At the r²SCAN+rVV10 level, Fm-3m ErSb(100) on I-42d SiO2(001) (remark: this method failed a lab check: work of separation) shows a work of separation of 0.50 J/m².
According to HSE06 + spin-orbit coupling, BaAu2SnS4 (space group C2221) has a undoped Seebeck coefficient (a, 600 K) of -562 μV/K, a undoped Seebeck coefficient (b, 600 K) of 105 μV/K and a undoped Seebeck coefficient (c, 600 K) of 104 μV/K.
At the DFT-r2SCAN level, monoclinic ZnPt2Ca8 (space group Cm, monoclinic) shows a field gradient Vzz (Pt) of -9.32 ×10²¹ V/m² and a field gradient's asymmetry (Pt) of 0.15.
According to r²SCAN+rVV10, tetragonal AlAgGeSe4 (space group I-4, tetragonal) has a rms displacement along one axis at 298 K (Ag) of 0.158 Å, a rms displacement along one axis at 298 K (Al) of 0.108 Å, a rms displacement along one axis at 298 K (Ge) of 0.107 Å and a rms displacement along one axis at 298 K (Se) of 0.116 Å.
At the r²SCAN + spin-orbit coupling level, n-type carriers in tetragonal ZrGeTe (space group P4/nmm, tetragonal) (remark: The undoped crystal's own electrons and holes change the coefficient by 10 μV/K or more up to 10²¹ per cm³ at 300 K, up to 10²¹ at 600 K and up to 10²¹ at 900 K, and the second set's often at heavier doping and lower temperature too. Those values, of which some even have their sign reversed, hang on the overlap, and on giving electrons and holes the same relaxation time. r2SCAN can close a real gap. HSE06 gives these bands no gap) shows a Seebeck coefficient at 300 K (doping 1e+18 per cm³) of 0 μV/K, a Seebeck coefficient at 300 K (doping 1e+19 per cm³) of 0 μV/K and a Seebeck coefficient at 300 K (doping 1e+20 per cm³) of 0 μV/K.
According to r²SCAN + spin-orbit coupling, tetragonal IrNiCr2 (space group P4/mmm, tetragonal) has an orbital moments (spins along c, Cr) of -0.005 μB and an orbital moments (spins along a, Cr) of 0.010 μB.
According to DFT-HSE06, rhombohedral Pu3CrK3S8 (space group R-3m, rhombohedral) has a calculated band gap of 0.57 eV.
According to DFT-r2SCAN, monoclinic Au4Pt2Pd3 (space group C2/m, monoclinic) has a field gradient Vzz (Pt) of -8.32 ×10²¹ V/m² and a field gradient's asymmetry (Pt) of 0.14.
According to DFT-r2SCAN, orthorhombic Au3PtCa4 (space group Pmm2, orthorhombic) has a field gradient Vzz (Pt) of -11.4 ×10²¹ V/m² and a field gradient's asymmetry (Pt) of 0.79.
At the r²SCAN with HSE06 band edges level, Sb on Ge's site in Mg2Ge3O8 (space group C2/m) (site 4h at 0 0.26 0.5, in the growth that favours it most) shows a formation energy with Fermi level in mid gap of 0.31 eV.
According to r²SCAN+rVV10 shifted to the HSE06 gap, C9H6EuN3O7 (space group P-1) has a direct absorption at 589 nm of 16 per μm.
According to r²SCAN+U, monoclinic Ba2MnP2O8 (space group P21/c, monoclinic) (at 300 K) has a four phonon percent of heat carrying phonons scattering of 11 and a tunnelling percent of conductivity of 49.
According to DFT-r2SCAN, rhombohedral CoFe6 (space group R-3, rhombohedral) has a shear modulus of 60.3 GPa, a Young's modulus of 163 GPa and a universal anisotropy index of 2.3.
According to DFT-r2SCAN, tetragonal IrRu2La5 (space group I4/mcm, tetragonal) has a field gradient Vzz (Ir) of -11.4 ×10²¹ V/m² and a field gradient's asymmetry (Ir) of 0.00.
According to r²SCAN + spin-orbit coupling, tetragonal Fe2BaSi2 (space group I4/mmm, tetragonal) has an orbital moments (spins along c, Fe) of 0.048 μB and an orbital moments (spins along a, Fe) of 0.064 μB.
At the GW (G₀W₀@HSE06) level, rhombohedral CuGePS (space group R3m, rhombohedral) shows a calculated band gap of 0.87 eV.
At the r²SCAN + spin-orbit coupling level, 4H-germanium (remark: The undoped crystal's own electrons and holes change the coefficient by 10 μV/K or more up to 10¹⁸ per cm³ at 300 K, up to 10¹⁹ at 600 K and up to 10²⁰ at 900 K, and the second set's often at heavier doping and lower temperature too. Those values, of which some even have their sign reversed, hang on the gap, and on giving electrons and holes the same relaxation time. r2SCAN usually makes a gap too narrow. HSE06 gives these bands a gap of 0.53 eV) shows a undoped Seebeck coefficient (c, 600 K) of -4 μV/K.
According to r²SCAN + spin-orbit coupling, rhombohedral PtNi8Sc3 (space group R3m, rhombohedral) has a magnetic anisotropy constant of 0.21 MJ/m³ and a magnetic anisotropy energy of 0.026 meV per magnetic atom.
At the DFT-r2SCAN level, orthorhombic IrNiFe14 (space group Cmmm, orthorhombic) shows a quadrupole coupling size (Ir) of 269 MHz and a highest NQR line (Ir) of 135 MHz.
According to HSE06 + spin-orbit coupling, n-type carriers in orthorhombic ThSrBr6 (space group Pmma, orthorhombic) has a Seebeck coefficient at 300 K (doping 1e+20 per cm³) of -185 μV/K and a Seebeck coefficient at 300 K (doping 1e+21 per cm³) of -28 μV/K.
According to DFT-r2SCAN, orthorhombic PtCuO2 (space group Pmmm, orthorhombic) has a Curie Weiss temperature of -17 K.
At the HSE06 + spin-orbit coupling level, Ca2Sb2S5 (space group P21/c) shows a undoped Seebeck coefficient (best conducting, 900 K) of -889 μV/K and a undoped Seebeck coefficient (second, 900 K) of 1015 μV/K.
At the r²SCAN+rVV10 level, the 197Au Mössbauer spectrum of orthorhombic AuRb2Cl (space group Cmcm, orthorhombic) shows a quadrupole splitting (Au) of 2.08 mm/s, a field gradient Vzz (Au) of 19.5 ×10²¹ V/m² and a field gradient's asymmetry (Au) of 0.23.
At the DD-RSH-CAM level, Sb vacancy in In3AlSb4 (space group I-42m) (remark: further charges may be stable) shows a transition level above valence band (+1/-1) of 0.53 eV, a transition level below conduction band (+1/-1) of 0.38 eV, a transition level above valence band (-1/-3) of 0.88 eV and a transition level below conduction band (-1/-3) of 0.03 eV.